Computed values

Calculations on Ba2ZnAl4Ge3 [P-4m2, #115] with r2SCAN meta-GGA yield a formation energy of -0.35 eV/atom.

Calculations on LaAuO2 [R-3m, #166] with r2SCAN meta-GGA yield a volume of 19.4 Å³/atom.

With r2SCAN meta-GGA, we obtain for SrNiGe [P213, #198] a unscreened plasma energy of free electrons of 2.46 eV, a lowest plasmon of 12.66 eV, a plasmonic quality −ε1/ε2 at 633 nm of 0.06, a sunlight absorbed by an opaque piece of 46 %, a daylight through a 10 nm film of 27 % and a mean interband ε2 from 800 to 2500 nm of 29.

With r2SCAN meta-GGA, we obtain for BaCa2Cu2Ge2 [R-3m, #166] a states at the Fermi level per eV per atom of its element (Ba 5d) of 0.29, a states at the Fermi level per eV per atom of its element (Ca 3d) of 0.28, a states at the Fermi level per eV per atom of its element (Cu 3d) of 0.064, a states at the Fermi level per eV per atom of its element (Ge 4s) of 0.003 and a states at the Fermi level per eV per atom of its element (Ge 4p) of 0.20.

With r²SCAN+rVV10, we obtain for Cs3AlP2 [P21/c, #14] a mean Bader basin volume (Cs) of 39.9 Å³, a mean Bader basin volume (Al) of 9.3 Å³ and a mean Bader basin volume (P) of 46.4 Å³.

With r2SCAN meta-GGA, we obtain for CaPt2Zn3 [P6/mmm, #191] an interband ε2 (0.5 eV) of 55, an interband ε2 (0.75 eV) of 31, an interband ε2 (1 eV) of 23, an interband ε2 (1.25 eV) of 22, an interband ε2 (1.5 eV) of 18 and an interband ε2 (2 eV) of 6.2.

Calculations on SrMo6Te8 [R-3] with r²SCAN+rVV10 yield a states at the Fermi level per eV per atom of its element (Sr 4d) of 0.10, a states at the Fermi level per eV per atom of its element (Mo 4d) of 0.60, a states at the Fermi level per eV per atom of its element (Te 5s) of 0.010 and a states at the Fermi level per eV per atom of its element (Te 5p) of 0.33.

With r2SCAN meta-GGA, we obtain for KLuZnS3 [Cmcm, #63] a distance to the next valence band of 0.03 eV.

Calculations on LaPd4Sn12 [Im-3, #204] with r2SCAN meta-GGA yield a states at the Fermi level of 0.47 per eV per atom.

With r²SCAN+rVV10, we obtain for LaPtSb [P63/mmc, #194] a colour CIELAB (L*) of 71, a colour CIELAB (a*) of 6, a colour CIELAB (b*) of 3 and a colour CIELAB (C*) of 7.

With r2SCAN meta-GGA, we obtain for SrBi2O4 [I41, #80] an electron mass (in the ab plane) of 0.60 m_e and an electron mass (along c) of 11 m_e.

Calculations on YPdZnGe2 [I-4m2] with r2SCAN meta-GGA yield a plasma frequency of 4.36 eV, a rms Fermi velocity of 8.21 ×10⁵ m/s, a resistivity times mean free path of 21.7 ×10⁻¹⁶ Ω m², a lowest plasma frequency of 3.87 eV, a highest plasma frequency of 4.58 eV and a resistivity times mean free path along best axis of 20.7 ×10⁻¹⁶ Ω m².

Calculations on PtGaSb [F-43m, #216] with r2SCAN meta-GGA yield a plasma frequency of 5.69 eV, a rms Fermi velocity of 9.10 ×10⁵ m/s and a resistivity times mean free path of 14.3 ×10⁻¹⁶ Ω m².

Calculations on AgZn14Al [Amm2, #38] with r2SCAN meta-GGA yield a colour CIELAB (L*) of 93, a colour CIELAB (a*) of -1, a colour CIELAB (b*) of -2 and a colour CIELAB (C*) of 2.

Calculations on Na2PaMoO6 [C2/m, #12] with r2SCAN meta-GGA yield a sizes of spin moments (with spin-orbit coupling, Mo) of 0.46 μB.

With r2SCAN meta-GGA, we obtain for Ba2Ag3Zn2 [Cmcm] a computed band gap of 0.00 eV.